First-principles data

## α-cristobalite SiO2(101) with 4.9 single silanols per nm², band of the O-H stretch of hydrogen-bonded OH bonded to Si (one mode per cell) at the reacting site after the step O-Ru(C5H5)* + HCOOH → O-Ru(O2CH)* + CpH (earlier: RuCp2 binds at O-H and loses Cp as CpH), 1.6 nm² cell
r²SCAN+rVV10 results
remark: the product may have lower forms
mean length of the stretching bonds: 0.977 Å
Cartesian force constant between the bond's two atoms (along the bond): 41.6 eV/Å²
hydrogen-bond length from H to O: 1.73 Å